{"compound": "clean NiSi(010) (Pnma setting, b the shortest axis)", "system": "surface Ni atom (bonded to 4 Si, and to Br of the adsorbate; 0.2 Å above the adsorbate-free surface's top heavy atom) beside reacted SiBr4 (split into Br3Si (on Ni and Si) and Br (on Si)), θ = 0.89 nm⁻²", "method": "r2SCAN ΔSCF on r2SCAN+rVV10 geometries", "remark": "its lab check passed, but had no case like this; the thin slab distorts; the surface is metastable, as it has a lower form; other products may be lower", "binding energy offset of the nickel 2p3/2 photoemission peak from the substrate's own peak [eV]": -0.85, "initial-state component of the Ni 2p3/2 binding energy shift with respect to the substrate line [eV]": -0.86, "Ni 2p3/2 core-level shift from the substrate line (final-state part only) [eV]": 0.01}